| Compound | Symmetry | System | Theory | Remark | Result |
|---|---|---|---|---|---|
| RuO2 | P42/mnm | nitrogen at the oxygen position (NO), 25% N substitution | r²SCAN+rVV10 | - | density of states N(E) averaged over approximately EF ± 0.4 eV 0.779 states/eV per atom |
| W2TiMoTe8 | Pmm2 | neutral tellurium vacancy (VTe) (next to 2 Mo and 1 W), calculated in a cell of 24 atoms | HSE06 | - | density of states N(E) averaged over approximately EF ± 0.4 eV 0.295 states/eV per atom |
| Cr2Nb2C3Si | P3m1 | - | mBEEF | - | density of states N(E) averaged over approximately EF ± 0.4 eV 0.393 states/eV per atom; spin polarization near EF 21.28 %; max. atomic spin moment ms 2.446 μB |
| Sc2PAs | P4/mmm | Se substituting for As, 1 in 8 | r²SCAN+rVV10 | - | density of states N(E) averaged over approximately EF ± 0.4 eV 0.137 states/eV per atom |
| CaMg8Al4 | C2/m | - | TM | - | density of states N(E) averaged over approximately EF ± 0.4 eV 0.403 states/eV per atom |
| Pd2Ni5 | R-3m | cobalt at the nickel position (CoNi) (site 1 of 3), 5% Co substitution | r²SCAN | - | density of states N(E) averaged over approximately EF ± 0.4 eV 1.078 states/eV per atom; spin polarization near EF -72.97 %; total magnetic moment per cell 18.45 μB; max. atomic spin moment ms 2.031 μB |
| TaTiCo6 | Pmm2 | - | PBEsol | - | density of states N(E) averaged over approximately EF ± 0.4 eV 1.204 states/eV per atom; spin polarization near EF -33.97 %; max. atomic spin moment ms 0.981 μB |
| Mg3HfAu4 | P4/mmm | silver at the magnesium position (AgMg) (site 1 of 2), 1/12 substitution | r²SCAN+rVV10 | - | density of states N(E) averaged over approximately EF ± 0.4 eV 0.432 states/eV per atom |
| Ti2CGe MAX phase | P63/mmc | neutral C interstitial, 32-atom cell | LAK | - | density of states N(E) averaged over approximately EF ± 0.4 eV 0.373 states/eV per atom |
| NiAgCu2Al6 | Cm | neutral Ag-on-Al antisite (site 3 of 6), 30-atom cell | r²SCAN | - | density of states N(E) averaged over approximately EF ± 0.4 eV 0.212 states/eV per atom |
| Cu3AsS4 | P-43m | cadmium at the arsenic position (CdAs), 1/4 substitution | vdW-DF-C09 | - | density of states N(E) averaged over approximately EF ± 0.4 eV 0.458 states/eV per atom |
| SnTe2 | P-3m1 | - | rev-vdW-DF2 | - | density of states N(E) averaged over approximately EF ± 0.4 eV 0.603 states/eV per atom |
| MgCu9In2 | C2/m | neutral copper vacancy (VCu) (site 1 of 3), calculated in a cell of 36 atoms | r²SCAN | - | density of states N(E) averaged over approximately EF ± 0.4 eV 0.362 states/eV per atom |
| Y4Sb3Bi | I4/mmm | - | r²SCAN | doubtful: the average over energy may be far from the value at the Fermi level itself, and can even change the other way | density of states N(E) averaged over approximately EF ± 0.4 eV 0.122 states/eV per atom |
| Zr5Pt3 | P-4m2 | - | HSE06 | - | density of states N(E) averaged over approximately EF ± 0.4 eV 0.490 states/eV per atom |
| Ag7Al3 | P-1 | zinc at the aluminum position (ZnAl) (next to 12 Ag), 1/9 substitution | HSE06 | - | density of states N(E) averaged over approximately EF ± 0.4 eV 0.239 states/eV per atom |
| AuAl | Pnma | zinc at the aluminum position (ZnAl), 12.5% Zn substitution | r²SCAN | - | density of states N(E) averaged over approximately EF ± 0.4 eV 0.216 states/eV per atom |
| Nb4O5 | P42/nmc | magnesium at the niobium position (MgNb), 1/16 substitution | HSE06 | - | density of states N(E) averaged over approximately EF ± 0.4 eV 0.170 states/eV per atom |
| Ti2GaC | R3m | aluminum at the gallium position (AlGa), 25% Al substitution | r²SCAN+D3(BJ) | - | density of states N(E) averaged over approximately EF ± 0.4 eV 0.372 states/eV per atom |
| Ti8Mn2CoRh5 | I4/mmm | - | PBEsol | - | density of states N(E) averaged over approximately EF ± 0.4 eV 0.867 states/eV per atom; spin polarization near EF 3.35 %; max. atomic spin moment ms 1.031 μB; ΔE_mix vs. P4/mmm Ti4MnRh3 and P4/mmm Ti4MnCo3 -2.439 meV/atom |
| YRuGa3 | Pm-3m | indium at the gallium position (InGa) (10-fold site), 1/18 substitution | OFR2 | - | density of states N(E) averaged over approximately EF ± 0.4 eV 0.424 states/eV per atom |
| TaSn2S4Se2 | P1 | - | HSEsol | - | density of states N(E) averaged over approximately EF ± 0.4 eV 0.151 states/eV per atom |
| Y6FeIn2 | P-62m | neutral indium vacancy (VIn), calculated in a cell of 27 atoms | r²SCAN | doubtful: the cells may be in different spin or electronic states, so their differences needn't come from the stated change | density of states N(E) averaged over approximately EF ± 0.4 eV 0.893 states/eV per atom; spin polarization near EF 7.40 %; total magnetic moment per cell 4.665 μB; max. atomic spin moment ms 1.728 μB |
| La12Sc6CoPt11 | Amm2 | - | WC | - | density of states N(E) averaged over approximately EF ± 0.4 eV 1.030 states/eV per atom |
| B2 PdCu | Pm-3m | Mg substituting for Pd, 25% Mg | r²SCAN+rVV10 | - | density of states N(E) averaged over approximately EF ± 0.4 eV 0.306 states/eV per atom |
| ZrMoN2 | Pnma | - | HSE06 | - | density of states N(E) averaged over approximately EF ± 0.4 eV 0.220 states/eV per atom |
| Y8InSn5 | I-4 | neutral Y-on-Sn antisite (site 2 of 2), 28-atom cell | r²SCAN | - | density of states N(E) averaged over approximately EF ± 0.4 eV 0.648 states/eV per atom |
| GeSi2C2Sn | Pmm2 | - | SCAN | - | density of states N(E) averaged over approximately EF ± 0.4 eV 0.153 states/eV per atom |
| Ta2Nb4MoC7 | R-3m | boron at the carbon position (BC) (site 2 of 4), 4.76% B substitution | r²SCAN | - | density of states N(E) averaged over approximately EF ± 0.4 eV 0.375 states/eV per atom |
| WTiC2 | P31m | niobium at the titanium position (NbTi) (3-fold site), 1/9 substitution | PBEsol | - | density of states N(E) averaged over approximately EF ± 0.4 eV 0.466 states/eV per atom |
| Ti4Rh5Cu | P4/mmm | neutral copper vacancy (VCu), calculated in a cell of 40 atoms | HSE06 | - | density of states N(E) averaged over approximately EF ± 0.4 eV 0.576 states/eV per atom |
| Hf2ZrC2N | P3m1 | niobium at the hafnium position (NbHf) (next to 3 C and 3 N), 1/8 substitution | r²SCAN+SOC | - | density of states N(E) averaged over approximately EF ± 0.4 eV 0.198 states/eV per atom |